Simulation summary

crystal; symmetry; case; functional; remark; theoretical minimum direct band gap [eV]
Ga2InYN4; P2/m; -; GGA-PBEsol; -; 0.284
GaInCu2O4; P-3m1; -; GGA-PBEsol; -; 0.981
In4Se3S; P3m1; +2% biaxial strain in the (0001) plane; PBE0@PBE; -; 1.175
W2S3Se; Cm; -1% uniaxial strain along [010]; HSE06@PBE; -; 1.982
Mg2AsI; R3m; -; GW (G₀W₀@PBE); -; 1.676
ZnAu2GeS4; I-42m; on the lattice of Au2ZnSnS4; HSE06 hybrid DFT; -; 0.470
Ga4InPAs4; Cm; -; HSE06@PBE; -; 0.808
MoCrO6; -; free-standing 2D crystal; SCAN; doubtful; 1.629
Zr2HfSe6; -; free-standing 2D crystal; GGA-PBEsol; -; 1.141
MoSnLi2O6; R-3; -; DFT-LDA; -; 2.767
ZrPtS2Se2; -; sheet, +0.8% biaxial strain in its plane; r2SCAN meta-GGA; -; 1.294
AlB3N3As; Pmm2; -; r2SCAN+D3(BJ); -; 1.142